Simulation summary

Q: What does LAK on r2SCAN geometries give for an O atom (bonded to 1 Ga and 3 Zn; 2.89 Å from the defect) at an O vacancy (charge 0; the missing O was bonded to 1 Ga and 3 Zn; nearest metals Zn at 1.7 Å, Zn at 1.8 Å, Zn at 1.9 Å, Ga at 3.0 Å and Zn at 3.2 Å) in amorphous Ga-Zn-O with Ga:Zn = 1:2 (remark: such values missed their lab check; a learned potential made the glass; includes a lasting rearrangement of the glass; the sign means little, as η is near 1)?
A: The quadrupole coupling C_Q of ¹⁷O is 3.17 MHz.

Q: What does r2SCAN with semicore states give for an O atom (bonded to 3 Ga at 1.80 to 1.92 Å) in amorphous Ga-Zn-O with Ga:Zn = 5:1 (defect-free, melt-quenched sample 3) (remark: such values missed their lab check; a learned potential made the glass)?
A: The quadrupole coupling C_Q of ¹⁷O is 5.44 MHz.

Task: estimate the r2SCAN with semicore states result for an O atom (bonded to 3 Ga at 1.81 to 1.93 Å) in amorphous In-Ga-O with In:Ga = 1:5 (defect-free, melt-quenched sample 8) (remark: such values missed their lab check; a learned potential made the glass).
Answer: quadrupole coupling C_Q of ¹⁷O 5.64 MHz

Task: estimate the LAK on r2SCAN geometries result for an O atom (bonded to 1 In and 2 Ga; 2.62 Å from the defect) at an O vacancy with one H 2.9 Å away (charge -1; as H on metal; the missing O was bonded to 3 In; the metals nearest to the vacant site are In at 1.9 Å, In at 1.9 Å, In at 2.0 Å, Zn at 2.9 Å and Ga at 3.5 Å) in a-InGaZnO4 obtained at a quenching rate of 3 K ps⁻¹ (remark: such values missed their lab check; a learned potential made the glass; metals trap two of the electrons, and in HSE06 such forms are almost never as stable as charge +1; includes a lasting rearrangement of the glass).
Answer: quadrupole coupling C_Q of ¹⁷O 4.86 MHz

Task: estimate the r2SCAN result for an O atom (neighbours Ga at 1.84 Å (which has 4 O), Ga at 1.90 Å (4 O), In at 2.14 Å (5 O); 2.1 Å from the defect) at an O vacancy (charge +2; the missing O was bonded to 1 In, 2 Ga and 1 Zn; nearest metals In at 1.9 Å, Ga at 2.2 Å, Zn at 2.2 Å, Ga at 2.3 Å and Zn at 2.9 Å) in a-In–Ga–Zn–O with cation ratio In:Ga:Zn = 2:1:1 (remark: such values missed their lab check; a learned potential made the glass).
Answer: quadrupole coupling C_Q of ¹⁷O 3.78 MHz and field-gradient asymmetry η 0.49

Q: What does r2SCAN give for an O atom (bonded to 1 In and 2 Ga; 2.98 Å from the defect) at interstitial H (charge +1; as a hydroxyl; nearest metals Ga at 2.4 Å, Ga at 2.5 Å, In at 2.6 Å, Ga at 2.9 Å and In at 3.3 Å) in amorphous In-Ga-O with In:Ga = 1:2 (remark: such values missed their lab check; a learned potential made the glass; includes a lasting rearrangement of the glass)?
A: The quadrupole coupling C_Q of ¹⁷O is 5.67 MHz and the field-gradient asymmetry η is 0.18.

Q: What does r2SCAN with semicore states give for an O atom (bonded to 3 In and 1 Zn at 2.08 to 2.19 Å) in amorphous In-Zn-O with In:Zn = 1:1 (defect-free, melt-quenched sample 7) (remark: such values missed their lab check; a learned potential made the glass)?
A: The quadrupole coupling C_Q of ¹⁷O is 3.37 MHz.

Task: estimate the r2SCAN result for an O atom (bonded to 1 In and 2 Ga; 2.06 Å from the defect) at an O vacancy (charge +2; the missing O was bonded to 1 In and 2 Ga; nearest metals Ga at 1.8 Å, In at 1.9 Å, Ga at 2.9 Å, Ga at 3.2 Å and In at 3.7 Å) in amorphous In-Ga-O with In:Ga = 1:1 (remark: such values missed their lab check; a learned potential made the glass).
Answer: quadrupole coupling C_Q of ¹⁷O 6.18 MHz and field-gradient asymmetry η 0.64

Q: What does HSE06 on r2SCAN geometries give for an O atom (bonded to 1 Ga and 2 Zn; 3.09 Å from the defect) at interstitial H (charge -1; as a hydroxyl; nearest metals Ga at 2.4 Å, Ga at 2.4 Å, Ga at 2.6 Å, Ga at 2.9 Å and Ga at 3.0 Å) in amorphous Ga-Zn-O with Ga:Zn = 2:1 (remark: such values missed their lab check; a learned potential made the glass; metals trap two of the electrons; includes a lasting rearrangement of the glass)?
A: The quadrupole coupling C_Q of ¹⁷O is 5.32 MHz.

Q: What does LAK on r2SCAN geometries give for an O atom (bonded to 1 Ga and 2 Zn at 1.82 to 1.93 Å) (the lower in coupling of 2 such) in a-In–Ga–Zn–O with cation ratio In:Ga:Zn = 1:2:1 (defect-free, melt-quenched sample 6) (remark: such values missed their lab check; a learned potential made the glass)?
A: The quadrupole coupling C_Q of ¹⁷O is 4.61 MHz.

Task: estimate the r2SCAN result for an O atom (bonded to 2 In and 2 Zn; 2.85 Å from the defect) at interstitial H (charge -1; as H on metal; nearest metals In at 1.9 Å, In at 1.9 Å, In at 3.2 Å, In at 3.2 Å and In at 3.5 Å) in amorphous In-Zn oxide (In:Zn = 5:1) (remark: such values missed their lab check; a learned potential made the glass; usually not the lowest form at this charge; includes a lasting rearrangement of the glass).
Answer: quadrupole coupling C_Q of ¹⁷O 1.77 MHz and field-gradient asymmetry η 0.67

Q: What does HSE06 on r2SCAN geometries give for an O atom (bonded to 2 In and 2 Ga; 3.15 Å from the defect) at an O vacancy (charge 0; the missing O was bonded to 2 In and 1 Ga; nearest metals Ga at 1.5 Å, In at 1.9 Å, In at 2.4 Å, In at 3.2 Å and Ga at 3.3 Å) in amorphous In-Ga-O with In:Ga = 2:1 (remark: such values missed their lab check; a learned potential made the glass)?
A: The quadrupole coupling C_Q of ¹⁷O is 4.96 MHz.

Task: estimate the HSE06 on r2SCAN geometries result for an O atom (bonded to 2 Ga and 1 Zn; 2.79 Å from the defect) at an O vacancy (charge 0; the missing O was bonded to 2 Ga and 1 Zn; nearest metals Ga at 1.2 Å, Ga at 1.6 Å, Zn at 2.1 Å, Zn at 2.8 Å and Ga at 3.2 Å) in amorphous Ga-Zn-O with Ga:Zn = 1:1 (remark: such values missed their lab check; a learned potential made the glass).
Answer: quadrupole coupling C_Q of ¹⁷O 4.57 MHz

Task: estimate the HSE06 on r2SCAN geometries result for an O atom (bonded to 3 Ga; 3.69 Å from the defect) at an O vacancy (charge 0; the missing O was bonded to 2 Ga and 1 Zn; nearest metals Ga at 1.5 Å, Ga at 1.6 Å, Zn at 2.7 Å, Ga at 3.0 Å and Ga at 3.5 Å) in a-In–Ga–Zn–O with cation ratio In:Ga:Zn = 1:4:1 (remark: such values missed their lab check; a learned potential made the glass).
Answer: quadrupole coupling C_Q of ¹⁷O 5.64 MHz

Q: What does LAK on r2SCAN geometries give for an O atom (bonded to 2 In and 2 Ga; to 2 In and 1 Ga without the defect; 3.65 Å from the defect) at an O vacancy (charge +2; the missing O was bonded to 2 In and 1 Ga; nearest metals Ga at 1.7 Å, In at 2.1 Å, In at 2.3 Å, In at 3.2 Å and Ga at 3.3 Å) in a-In–Ga–Zn–O with cation ratio In:Ga:Zn = 3:1:1 (remark: such values missed their lab check; a learned potential made the glass)?
A: The quadrupole coupling C_Q of ¹⁷O is 4.17 MHz.

Task: estimate the r2SCAN result for an O atom (bonded to 3 In and 1 Zn; 2.82 Å from the defect) at an O vacancy (charge 0; the missing O was bonded to 3 In and 1 Ga; nearest metals Ga at 1.5 Å, In at 2.2 Å, In at 2.2 Å, In at 2.8 Å and In at 3.6 Å) in a-In–Ga–Zn–O with cation ratio In:Ga:Zn = 10:1:1 (remark: such values missed their lab check; a learned potential made the glass; the structure isn't a minimum in HSE06; includes a lasting rearrangement of the glass).
Answer: quadrupole coupling C_Q of ¹⁷O -1.20 MHz and field-gradient asymmetry η 0.69

Q: What does HSE06 on r2SCAN geometries give for an O atom (bonded to 1 Ga and 3 Zn; 3.18 Å from the defect) at an O vacancy with one H 4.2 Å away (charge -1; as H on metal; the missing O was bonded to 1 In and 3 Zn; the metals nearest to the vacant site are Ga at 1.5 Å, In at 1.8 Å, Zn at 2.5 Å, Zn at 2.6 Å and Zn at 3.3 Å) in amorphous In-Ga-Zn oxide (In:Ga:Zn = 1:1:4) (remark: such values missed their lab check; a learned potential made the glass; metals trap two of the electrons, and in HSE06 such forms are almost never as stable as charge +1)?
A: The quadrupole coupling C_Q of ¹⁷O is -2.68 MHz.

Task: estimate the LAK on r2SCAN geometries result for an O atom (bonded to 2 In and 2 Zn; 2.87 Å from the defect) at an O vacancy (charge +2; the missing O was bonded to 3 In and 1 Zn; nearest metals Zn at 2.2 Å, In at 2.4 Å, In at 2.5 Å, In at 2.6 Å and In at 3.0 Å) in a-In–Ga–Zn–O with cation ratio In:Ga:Zn = 5:1:3 (remark: such values missed their lab check; a learned potential made the glass; the sign means little, as η is near 1).
Answer: quadrupole coupling C_Q of ¹⁷O -2.04 MHz

Q: What does r2SCAN with semicore states give for an O atom (bonded to 4 Zn at 1.92 to 2.03 Å) in amorphous In-Zn-O with In:Zn = 1:5 (defect-free, melt-quenched sample 5) (remark: such values missed their lab check; a learned potential made the glass)?
A: The quadrupole coupling C_Q of ¹⁷O is 1.10 MHz.

Q: What does LAK on r2SCAN geometries give for an O atom (bonded to 2 In and 2 Ga at 1.93 to 2.27 Å) in amorphous In-Ga oxide (In:Ga = 3:1) (defect-free, quenched sample 8) (remark: such values missed their lab check; a learned potential made the glass)?
A: The quadrupole coupling C_Q of ¹⁷O is 0.99 MHz.

Task: estimate the r2SCAN with semicore states result for an O atom (bonded to 3 In and 1 Zn at 2.07 to 2.22 Å) in a-In–Ga–Zn–O with cation ratio In:Ga:Zn = 2:1:2 (defect-free, melt-quenched sample 7) (remark: such values missed their lab check; a learned potential made the glass).
Answer: quadrupole coupling C_Q of ¹⁷O -1.86 MHz

Q: What does r2SCAN give for an O atom (bonded to 2 In and 2 Zn; 3.15 Å from the defect) at an O vacancy holding two H (charge +2; as one H on metal and a hydroxyl; the missing O was bonded to 4 In; nearest metals In at 2.1 Å, In at 2.3 Å, In at 2.3 Å, In at 2.7 Å and Zn at 3.7 Å) in amorphous In-Zn-O with In:Zn = 2:1 (remark: such values missed their lab check; a learned potential made the glass)?
A: The quadrupole coupling C_Q of ¹⁷O is 1.74 MHz and the field-gradient asymmetry η is 0.64.

Q: What does LAK on r2SCAN geometries give for an O atom (bonded to 1 In, 1 Ga and 1 Zn; 3.82 Å from the defect) at an O vacancy (charge 0; the missing O was bonded to 1 In and 2 Ga; nearest metals In at 1.6 Å, Ga at 1.8 Å, Ga at 2.1 Å, In at 2.9 Å and In at 3.6 Å) in a-In–Ga–Zn–O with cation ratio In:Ga:Zn = 2:3:1 (remark: such values missed their lab check; a learned potential made the glass)?
A: The quadrupole coupling C_Q of ¹⁷O is 4.45 MHz.

Q: What does LAK on r2SCAN geometries give for an O atom (bonded to 3 Ga at 1.84 to 2.06 Å) in amorphous Ga2O3 (defect-free, quenched sample 7) (remark: such values missed their lab check; a learned potential made the glass)?
A: The quadrupole coupling C_Q of ¹⁷O is 4.87 MHz.